| Compound | Space group | System | Theory | Remark | Formation energy E$_f$ [eV] |
|---|---|---|---|---|---|
| B2 IrAl | Pm-3m | neutral Al vacancy, 32-atom cell, Al-rich | PBEsol | - | 2.11 |
| GaAlN$_2$ | #8 | neutral gallium-site vacancy, under -1% of biaxial strain in the (11-20) plane, 32-atom cell, from the pure elements | PBEsol | - | 7.68 |
| SnSi$_3$ | #115 | neutral interstitial oxygen atom, 32-atom cell, Sn-rich | PBE | doubtful: it includes the strain energy of another functional's geometry | -2.67 |
| gamma-Si3N4 | Fd-3m | neutral Si vacancy (4-fold site), 28-atom cell, Si-rich | PET-OMat-S (machine-learned potential) | - | 9.28 |
| GeBiSbTe4 | - | neutral missing antimony atom (V_Sb) in a sheet, 28-atom supercell, referenced to the pure elements | PBEsol | - | 1.11 |
| fluorite-type CuAl$_2$ | - | neutral aluminum on the copper site, 24-atom cell, Al-rich | SCAN | doubtful: it includes the strain energy of another functional's geometry | 0.69 |
| Mo2SSe2Te | P21/m | neutral S vacancy, 24-atom cell, from the pure elements | LDA | doubtful: it includes the strain energy of another functional's geometry | 3.60 |
| Ge3Si7 | P1 | neutral H interstitial, 30-atom cell, Ge-rich | LDA | doubtful: it includes the strain energy of another functional's geometry | 1.16 |
| AlGa$_4$InN$_6$ | #156 | neutral gallium-site vacancy (site 2 of 4), 36-atom cell, from the pure elements | SevenNet-0 (machine-learned potential) | - | 7.08 |
| A15 Mo3Al | Pm-3n | neutral H interstitial, 32-atom cell, Mo-rich | PBE | - | 0.45 |
| Sc$_2$YN$_3$ | #10 | neutral nitrogen-site vacancy (site 3 of 4), 24-atom cell, from the pure elements | MACE-MPA-0 (machine-learned potential) | - | 3.17 |
| Zn$_4$MgTe$_5$ | #8 | neutral tellurium-site vacancy (site 4 of 5), 30-atom cell, from the pure elements | r2SCAN | - | 3.31 |
| Fe$_2$CaPAs | #107 | neutral phosphorus-site vacancy, 25-atom cell, from the pure elements | PBE | doubtful | 3.93 |
| Sn$_2$Ag$_3$Li$_3$ | #25 | neutral tin-site vacancy (site 1 of 2), under -1% of biaxial strain in the (001) plane (on the ordered crystal's own axes), 32-atom cell, from the pure elements | r2SCAN | - | 1.21 |
| MgLuIn3Ga3 | P-4m2 | neutral Mg vacancy, 32-atom cell, from the pure elements | PET-MAD-S 1.6 (machine-learned potential) | - | 0.39 |
| ZnHgSe$_2$ | #160 | neutral zinc-site vacancy, 28-atom cell, from the pure elements | r2SCAN | - | 3.06 |